Computed values

Formula	Case	Functional	Remark	Result
CH3O adsorbed on Br-precovered Mo(110) with 5.3 Br atoms per nm²	A = 1.12 nm²	rev-vdW-DF2	the layer rearranges into a higher form than its reference, and a lower one may exist	shortest bond from adsorbate O to surface Mo 2.11 Å; C-H bond length within the adsorbate 1.10 Å; C-O bond length within the adsorbate 1.44 Å
O3/β-Mo2N(001) (clean surface)	0.69 intact molecules per nm²	r2SCAN+rVV10	the surface is metastable, as it has a lower form; at best metastable, as a reacted form is lower in r2SCAN+rVV10	shortest bond from adsorbate O to surface Mo 2.13 Å; largest change in O-O bond length on adsorption 0.179 Å
OH adsorbed on Si-terminated Mo5Si3(110)	-	rev-vdW-DF2	-	shortest bond from adsorbate O to surface Mo 2.12 Å; O-H bond length within the adsorbate 0.97 Å